Simulation summary

| Compound | Space group | Functional | Enthalpy of formation [eV/atom] |
|---|---|---|---|
| Cr5Ga2B3 | R-3m | GGA-PBE | -0.10 |